First-principles data

| Formula | Symmetry | Case | experiment | Method | Result |
|---|---|---|---|---|---|
| Os3Ge7 | Im-3m | - | - | r²SCAN | magnetic moment per atom 0.00 μB/atom |
| C$_3$TiZr$_2$ | Immm | - | - | r²SCAN | E$_{form}$ -0.93 eV per atom |
| AsIn$_3$Te$_6$ | P-1 | - | - | r2SCAN+rVV10 | V/N 33.4 Å3/atom |
| rutile iron(II) fluoride | P4$_2$/mnm | - | FeF2 (amorphous): saturation moment per atom 1.3 μB (film, approximate; saturated at high field, below 21 K, magnetization) | HSE | magnetic moment per atom 0.00 μB/atom |
| BaCu$_4$LiO$_{13}$V$_3$ | P2$_1$/m | - | - | r2SCAN+U | maximum atomic magnetic moment μ$_{max}$ 0.70 Bohr magnetons; magnetic polarization J 0.00 T; min(E$_{non}$-FM) − E$_{FM}$ -9 meV per magnetic atom |
| Tl2Se | P-3m1 | - | - | HSE06+D3 | magnetic moment per atom 0.00 μB/atom |
| Cu$_2$NbNi$_5$ | I4/mmm | - | - | r²SCAN | E$_{form}$ -0.11 eV per atom |
| Ti3Pd2 | P4/mmm | - | - | GGA-PBEsol | E$_{form}$ -0.45 eV per atom |
| Ag$_2$CdSSe$_3$Si | Pmn2$_1$ | temperature: 300 | - | r²SCAN | κ$_{ph}$ ∥ c (300 K, BTE, r2SCAN) 0.74 W m-1 K-1 |
| AgSb$_3$ | R-3m | - | - | Ziman's formula (on r2SCAN's electron-phonon coupling, with PBEsol's spin-orbit correction) | relative increase in electron-phonon resistivity with temperature at room temperature in r²SCAN (spin-orbit correction included, if any) 0.340 % per K |
| Ba3ThTe7 | Imm2 | (010) surface | - | r2SCAN+rVV10 | surface formation energy 0.43 J m⁻² |
| Li2GeS3 | Cc | - | - | r2SCAN+rVV10 | bulk modulus B 38 GPa |